Computed values

1. adsorbate-free Mo(110), C atom (in CH3; bonded to 3 H, and to 3 Mo of the surface) of reacted ZnMe2 (split into CH3Zn (on Mo) and CH3 (on Mo)), coverage 0.89 per nm²: PBEsol ΔSCF on r2SCAN+rVV10 geometries (remark: its lab check passed, but had no case like this; other products may be lower) C 1s binding energy (referenced to the Fermi level, calibrated to one measured line) 284.29 eV
2. hydroxylated monoclinic ZrO2(-111), with 4.5 bridging OH per nm², C atom (bonded to 3 C) of intact adsorbed benzaldehyde, coverage 0.75 per nm²: r2SCAN ΔSCF on r2SCAN+rVV10 geometries (remark: its lab check passed, but had no case like this; a bond of the surface opens) C 1s BE (vs. E_vac of the adsorbate-free surface, one-point calibration to experiment) 289.52 eV
3. unpassivated germanium (100) in the p(2×2) tilted-dimer structure, C atom (bonded to 3 H and C; one of 2 alike) of intact adsorbed AlMe2(OiPr), coverage 0.78 per nm²: r2SCAN ΔSCF on r2SCAN+rVV10 geometries (remark: its lab check passed, but had no case like this) C 1s BE (vs. E_vac of the adsorbate-free surface, one-point calibration to experiment) 289.46 eV
4. adsorbate-free Pd(111), C atom (in C2H6N; bonded to 3 H and N; one of 2 alike) of the adsorbed product of the step Ti(NMe2)4 → Ti(NMe2)3* + NMe2*, coverage 0.95 per nm²: r2SCAN ΔSCF on r2SCAN+rVV10 geometries (remark: its lab check passed, but had no case like this; the product may have lower forms) C 1s binding energy (referenced to the Fermi level, calibrated to one measured line) 285.00 eV
5. bare Cu2O(111) surface, C atom (bonded to 2 C and N) of intact adsorbed aniline, coverage 0.81 per nm²: PBEsol ΔSCF on r2SCAN+rVV10 geometries (remark: its lab check passed, but had no case like this; another termination may be more stable; the surface is metastable, as it has a lower form; includes a rearrangement of the slab; less sure, as electrons probably drifted into a level that the hole pulls down) C 1s BE (vs. E_vac of the adsorbate-free surface, one-point calibration to experiment) 291.16 eV
6. a-HfO2 (6.7 OH/nm²), C atom (in C6H17HfN2O; bonded to 2 H, N and C; 1.1 Å below the adsorbate-free surface's top heavy atom) of the adsorbed product of the step O-Hf(NEtMe)3* + H2O → O-Hf(NEtMe)2(OH)* + HNEtMe (earlier: Hf(NEtMe)4 binds at O-H and loses NEtMe as HNEtMe), coverage 0.84 per nm²: r2SCAN ΔSCF on r2SCAN+rVV10 geometries (remark: its lab check passed, but had no case like this; one small patch, and a learned potential made the glass; the product may have lower forms) C 1s BE (vs. E_vac of the adsorbate-free surface, one-point calibration to experiment) 289.63 eV
7. bare cubic TaN(100), distorted, C atom (bonded to H, 2 C and Zr; one of 5 alike) of intact adsorbed ZrCp(NMe2)3, coverage 0.65 per nm²: RPBE ΔSCF on r2SCAN+rVV10 geometries (remark: its lab check passed, but had no case like this; the thin slab distorts; the surface is metastable, as it has a lower form; the slab is probably too thin, so it may be 0.4 eV off; the hole is probably overscreened in this small cell; a charge-transfer final state, so the main line may lie higher) C 1s binding energy (referenced to the Fermi level, calibrated to one measured line) 285.28 eV
8. adsorbate-free Co(0001), C atom (in CO; bonded to O, and to Co of the surface; one of 2 alike) of the adsorbed product of the step Co(C5H5)(CO)* → Co(C5H5)* + CO* (earlier: CoCp(CO)2 dissociates at its bond to CO), coverage 1.19 per nm²: r2SCAN ΔSCF on r2SCAN+rVV10 geometries (remark: its lab check passed, but had no case like this; the product may have lower forms) C 1s binding energy (referenced to the Fermi level, calibrated to one measured line) 285.77 eV
9. adsorbate-free Ta(110), C atom (in C3H9Si; bonded to 3 H and Si, and to Ta of the surface; one of 2 alike) of reacted SiHMe3 (split into C3H9Si (on Ta) and H (on Ta)), coverage 0.81 per nm²: r2SCAN ΔSCF on r2SCAN+rVV10 geometries (remark: its lab check passed, but had no case like this; other products may be lower) C 1s binding energy (referenced to the Fermi level, calibrated to one measured line) 283.89 eV
10. clean β-Ga2O3(010) surface, C atom (in C4H10AlO; bonded to 3 H and Al) of reacted AlMe2(OiPr) (split into C4H10AlO (on Ga and O) and CH3 (on Ga)), coverage 0.73 per nm²: r2SCAN ΔSCF on r2SCAN+rVV10 geometries (remark: its lab check passed, but had no case like this; the surface is metastable, as it has a lower form; other products may be lower) C 1s BE (vs. E_vac of the adsorbate-free surface, one-point calibration to experiment) 288.69 eV
11. hydroxylated alpha-phase Al2O3 (0001) with 15.3 × 10¹⁴ bridging OH groups per cm², C atom (in a molecule with no bond to the surface; bonded to 3 H and N; one of 4 alike) of intact adsorbed W(NtBu)2(NMe2)2, coverage 0.73 per nm²: PBEsol ΔSCF on r2SCAN+rVV10 geometries (remark: its lab check passed, but had no case like this) C 1s BE (vs. E_vac of the adsorbate-free surface, one-point calibration to experiment) 289.90 eV
12. bare hexagonal La2O3(0001), C atom (bonded to O and Mo; one of 4 alike) of intact adsorbed Mo(CO)6, coverage 0.83 per nm²: r2SCAN ΔSCF on r2SCAN+rVV10 geometries (remark: its lab check passed, but had no case like this; a bond of the surface opens; a little less sure, as it converged slowly) C 1s BE (vs. E_vac of the adsorbate-free surface, one-point calibration to experiment) 291.11 eV
13. Si(100)-(2×1) with the dangling bond of every dimer atom saturated by one Cl, C atom (in C2H2; bonded to H and C, and to Si of the surface) of reacted C2H2 (turned into C2H2Cl (with Cl from the slab, on Si)), coverage 0.85 per nm²: HSE06 ΔSCF on r2SCAN+rVV10 geometries (remark: other products may be lower) C 1s BE (vs. E_vac of the adsorbate-free surface, one-point calibration to experiment) 289.24 eV
14. p(2×2)-O/Ir(111) (0.25 ML, fcc hollow), C atom (bonded to H and 2 C; one of 2 alike) of intact adsorbed (1,3-cyclohexadiene)(methylcyclopentadienyl)iridium, coverage 0.98 per nm²: RPBE ΔSCF on r2SCAN+rVV10 geometries (remark: its lab check passed, but had no case like this; partly dissociated, with a bond stretched by over 18%; a bond of the surface opens) C 1s binding energy (referenced to the Fermi level, calibrated to one measured line) 283.20 eV
15. OH-terminated α-cristobalite SiO2(101) bearing 4.9 single Si–OH groups per square nanometer, C atom (in a molecule with no bond to the surface; bonded to 3 H and C; one of 3 alike) of intact adsorbed dicobalt hexacarbonyl tert-butylacetylene, coverage 0.61 per nm²: r2SCAN ΔSCF on r2SCAN+rVV10 geometries (remark: its lab check passed, but had no case like this) C 1s BE (vs. E_vac of the adsorbate-free surface, one-point calibration to experiment) 289.84 eV
16. bare W(110), C atom (bonded to 3 H and N; one of 8 alike) of intact adsorbed Ti(NMe2)4, coverage 0.88 per nm²: r2SCAN ΔSCF on r2SCAN+rVV10 geometries (remark: its lab check passed, but had no case like this; at best metastable, as a reacted form is lower; the hole is probably overscreened in this small cell; a charge-transfer final state, so the main line may lie higher) C 1s binding energy (referenced to the Fermi level, calibrated to one measured line) 286.17 eV
17. bare (10-10) facet of hexagonal wurtzite ZnO, C atom (bonded to 2 H, O and C) of intact adsorbed EtOH, coverage 0.75 per nm²: r2SCAN ΔSCF on r2SCAN+rVV10 geometries C 1s BE (vs. E_vac of the adsorbate-free surface, one-point calibration to experiment) 292.03 eV
18. hydroxylated MgO(111) (13.1 bridging OH/nm²), C atom (bonded to 3 H and Ga; one of 3 alike) of intact adsorbed GaMe3, coverage 1.09 per nm²: r2SCAN ΔSCF on r2SCAN+rVV10 geometries (remark: its lab check passed, but had no case like this) C 1s BE (vs. E_vac of the adsorbate-free surface, one-point calibration to experiment) 286.85 eV
19. clean β-Si3N4(0001) surface, C atom (bonded to H and 2 C, and to Si of the surface) of intact adsorbed Pt(MeCp)Me3, coverage 0.67 per nm²: r2SCAN ΔSCF on r2SCAN+rVV10 geometries (remark: its lab check passed, but had no case like this; the surface is metastable, as it has a lower form; partly dissociated, with a bond stretched by over 18%; at best metastable, as a reacted form is lower) C 1s BE (vs. E_vac of the adsorbate-free surface, one-point calibration to experiment) 289.82 eV
20. amorphous InGaZnO4 with 6.9 OH per nm², C atom (in C4H11O3Si; bonded to 2 H, O and C; one of 2 alike) of the adsorbed product of the step O-Si(OEt)3* + H2O → O-Si(OH)(OEt)2* + EtOH (earlier: Si(OEt)4 binds at O-H and loses OEt as EtOH), coverage 0.86 per nm²: r2SCAN ΔSCF on r2SCAN+rVV10 geometries (remark: its lab check passed, but had no case like this; one small patch, and a learned potential made the glass; the surface is metastable, as it has a lower form; the product may have lower forms) C 1s BE (vs. E_vac of the adsorbate-free surface, one-point calibration to experiment) 290.90 eV
21. clean C54 TiSi2(001) surface, C atom (bonded to 3 H and Zn, and to Ti of the surface; one of 2 alike) of intact adsorbed ZnMe2, coverage 0.64 per nm²: r2SCAN ΔSCF on r2SCAN+rVV10 geometries (remark: its lab check passed, but had no case like this; the thin slab distorts; the surface is metastable, as it has a lower form) C 1s binding energy (referenced to the Fermi level, calibrated to one measured line) 283.94 eV
22. clean (010) face of orthorhombic NiSi (Pnma, shortest axis b), C atom (bonded to 2 H, C and Zn, and to Ni of the surface) of intact adsorbed ZnEt2, coverage 0.44 per nm²: PBEsol ΔSCF on r2SCAN+rVV10 geometries (remark: its lab check passed, but had no case like this; the thin slab distorts; the surface is metastable, as it has a lower form; at best metastable, as a reacted form is lower) C 1s binding energy (referenced to the Fermi level, calibrated to one measured line) 283.66 eV
23. Ru(0001) surface with a 1/4 ML p(2×2) oxygen adlayer in hcp hollow sites, C atom (bonded to O and 2 C; one of 2 alike) of intact adsorbed 2,2,6,6-tetramethyl-3,5-heptanedione (enol), coverage 0.57 per nm²: PBEsol ΔSCF on r2SCAN+rVV10 geometries (remark: its lab check passed, but had no case like this) C 1s binding energy (referenced to the Fermi level, calibrated to one measured line) 285.64 eV
24. bare InAs(110) surface, C atom (in C2H5; bonded to 2 H and C, and to In of the surface) of the adsorbed product of the step ZnEt2 → ZnEt* + Et*, coverage 0.64 per nm²: r2SCAN ΔSCF on r2SCAN+rVV10 geometries (remark: its lab check passed, but had no case like this; the product may have lower forms) C 1s BE (vs. E_vac of the adsorbate-free surface, one-point calibration to experiment) 287.97 eV
25. TiN(111) with NH adsorbed at 100% of the lattice positions that the next N atoms would occupy, C atom (bonded to 3 H and O; one of 4 alike) of intact adsorbed Hf(OMe)4, coverage 1.08 per nm²: PBEsol ΔSCF on r2SCAN+rVV10 geometries (remark: its lab check passed, but had no case like this; an idealized termination; the hole is probably overscreened in this small cell) C 1s binding energy (referenced to the Fermi level, calibrated to one measured line) 286.19 eV
26. bare Cu(111), C atom (bonded to 3 H and N; one of 8 alike) of intact adsorbed Ti(NMe2)4, coverage 0.67 per nm²: RPBE ΔSCF on r2SCAN+rVV10 geometries (remark: its lab check passed, but had no case like this) C 1s binding energy (referenced to the Fermi level, calibrated to one measured line) 285.67 eV
27. p(2×2)-O/Pt(111) (0.25 ML, fcc hollow), C atom (in C9H9O3Ru; bonded to 2 H, C and Ru; C-C 1.43 Å, C-Ru 2.18 Å) of the adsorbed product of the step Ru(dmbd)(CO)3 → C9H9O3Ru* + H* (Ru(dmbd)(CO)3 dissociates at a C-H bond of one of the diene's methyls; dmbd = 2,3-dimethylbutadiene), coverage 0.94 per nm²: PBEsol ΔSCF on r2SCAN+rVV10 geometries (remark: its lab check passed, but had no case like this; the program warned about the relaxation's electronic state; the product may have lower forms) C 1s binding energy (referenced to the Fermi level, calibrated to one measured line) 283.89 eV
28. bare AlN(10-10) surface, C atom (in C4F3; bonded to F and C, and to N of the surface) of reacted hexafluorobutadiene (split into 3 × F (on Al) and C4F3 (on Al and N)), coverage 1.08 per nm²: r2SCAN ΔSCF on r2SCAN+rVV10 geometries (remark: its lab check passed, but had no case like this; other products may be lower; less sure, as electrons probably drifted into a level that the hole pulls down) C 1s BE (vs. E_vac of the adsorbate-free surface, one-point calibration to experiment) 293.31 eV
29. bare GaN(10-10), C atom (bonded to 2 H and C, and to Ga of the surface) of intact adsorbed C2H4, coverage 1.01 per nm²: HSE06 ΔSCF on r2SCAN+rVV10 geometries (remark: its lab check passed, but had no case like this) C 1s BE (vs. E_vac of the adsorbate-free surface, one-point calibration to experiment) 288.45 eV
30. hydrogen-terminated diamond(111) with one H per top C atom, surface C atom (bonded to 3 C, and to Si of the adsorbate; 0.1 Å above the adsorbate-free surface's top heavy atom) beside the adsorbed product of the step C-H* + SiMe3(NMe2) → C-SiMe3* + HNMe2, coverage 1.14 per nm²: r2SCAN ΔSCF on r2SCAN+rVV10 geometries (remark: its lab check passed, but had no case like this; the product may have lower forms) C 1s BE (vs. E_vac of the adsorbate-free surface, one-point calibration to experiment) 288.11 eV, carbon 1s core-electron binding energy shift (ΔCEBE) from the same level in the substrate -0.09 eV, ΔBE_initial(C 1s) vs. substrate peak 0.15 eV, C 1s final-state shift vs. the substrate line -0.24 eV